When Nb₄TaIr₁₁ (Amm2, orthorhombic) (near configuration) is calculated with DFT (PBEsol), the average DOS within approximately ±0.4 eV of the Fermi level is 0.532 states/eV per atom.

When a (11-20) slab of BeZn₂SeTe₂ (P3m1, trigonal) (8.2 Å thin film) is calculated with HISS, the calculated E_g (direct) is 3.263 eV.

We ran DFT (r2SCAN) on a (100) slab of PtCu₃ (I4/mmm, tetragonal) (7.4 Å thin film) and found that its average distance from each atom to its closest neighbor is 2.547 Å, its z_max − z_min of the slab's atomic positions is 5.508 Å and its closest atom–atom distance is 2.544 Å.

We ran DFT (LDA) on the (001) surface of OsSbTe (P21/c) (9.2 Å film) (remark: doubtful: it includes the strain energy of another functional's geometry) and found that its surface energy γ is 1.24 J/m².

When the (110) surface of WMnFeAl (F-43m) (4.1 Å film) is calculated with DFT (r2SCAN) (remark: doubtful), the electron work function is 4.89 eV.

We ran DFT (PBEsol) on a neutral La monovacancy in La₂Zn₇Ga (P-4m2, tetragonal) (cell size N_atoms = 30) and found that its average DOS within approximately ±0.4 eV of the Fermi level is 0.537 states/eV per atom.

When La₆Pt₄NiAuIn₆ (P-62m, hexagonal) is calculated with DFT (PBEsol), the E_f is -0.87 eV/atom.

We ran DFT (r2SCAN) on the (11-20) surface of MgZn3S3Se (P3m1) (5.8 Å film) and found that its electron affinity is 3.13 eV.

We ran DFT (r2SCAN) on a (110) slab of NbIr₅Ga₄ (P4/mmm, tetragonal) (4.2 Å thin film) and found that its surface energy γ is 2.11 J/m².

We ran DFT (r2SCAN) on the (11-20) surface of HfCu2 (P6/mmm) (10.6 Å film) and found that its surface energy γ is 2.17 J/m².

When neutral Al on the Y site (next to 2 Al and 5 Ga) in Y₄Ga₃Al (Pmm2, orthorhombic) (cell size N_atoms = 32) is calculated with DFT (LDA), the average DOS within approximately ±0.4 eV of the Fermi level is 0.807 states/eV per atom.

We ran SOGGA on the (001) surface of VPtB (Cmcm) (10.2 Å film) and found that its electron work function is 4.56 eV.

We ran DFT (r2SCAN) on Ir₂Sb₂SeS (P2₁, monoclinic) and found that its E_f is -0.57 eV/atom.

When a substitutional Te impurity at the Cl site (site 2 of 2) in Cs₂ZrI₃Cl₃ (Fmm2, orthorhombic) (with 8.33% tellurium) is calculated with hybrid DFT (HSE06), the calculated largest eigenvalue gap in the neighborhood of the Fermi level is 1.583 eV, the calculated energy separation between the highest filled and lowest empty states is 1.583 eV, the total spin moment per cell is 1 μ_B and the maximum local spin moment is 0.552 μ_B.

We ran MACE-MPA-0 (machine-learned potential) on a (100) slab of Mn₃Co (I4/mmm, tetragonal) (8.7 Å thin film) and found that its surface energy γ is 2.50 J/m².

We ran hybrid DFT (HSE06) on K2HfTeO6 (Fm-3m) and found that its calculated largest eigenvalue gap in the neighborhood of the Fermi level is 4.367 eV and its calculated energy separation between the highest filled and lowest empty states is 4.367 eV.